Simulation summary

ZnO(0001) (wurtzite, hydroxylated, 5.6 bridging OH/nm²), Zn atom (in C2H5OZn; bonded to O, and to 2 O of the surface) of the adsorbed product of the step O-ZnEt* + N2O → O-Zn(OEt)* + N2 (earlier: ZnEt2 binds at O-H and loses Et as C2H6), coverage 0.92 per nm² by HSE06 ΔSCF on r²SCAN+rVV10 geometries (remark: not checked against measurements; the slab has an unscreened polarization field; the product may have lower forms) -> ΔBE of Zn 2p3/2 vs. 2-fold C-coordinated Zn in gas-phase Zn(C2H5)2 -3.53 eV